[r2SCAN+rVV10] monoclinic Ta₂VS₆ in C2/m: largest sphere-integrated spin magnetisation = 1.76 μB
[r2SCAN meta-GGA] orthorhombic Nb₆W₅Fe in Immm: largest sphere-integrated spin magnetisation = 2.15 μB
[r2SCAN meta-GGA] Na2PdF5 in C2/m: largest sphere-integrated spin magnetisation = 0.44 μB
[r2SCAN+rVV10] tetragonal BaAg₂U₂S₇ in I4/mmm: largest sphere-integrated spin magnetisation = 1.26 μB
[r2SCAN meta-GGA] tetragonal TiCo₄Ga₃ in I4/mmm: largest sphere-integrated spin magnetisation = 0.96 μB
[r2SCAN meta-GGA] orthorhombic Sc₆O in Pnma: largest sphere-integrated spin magnetisation = 0.25 μB, energy change from the most favourable altermagnetic order to the most favourable competing order = -17 meV per magnetic atom
[r2SCAN meta-GGA] monoclinic Sc₆ZrIn₃ in P2₁/m: largest sphere-integrated spin magnetisation = 0.39 μB
[r2SCAN+U] monoclinic YCoF₇ in P2₁/c: largest sphere-integrated spin magnetisation = 0.87 μB, energy change from the most favourable altermagnetic order to the most favourable competing order = -0.6 meV per magnetic atom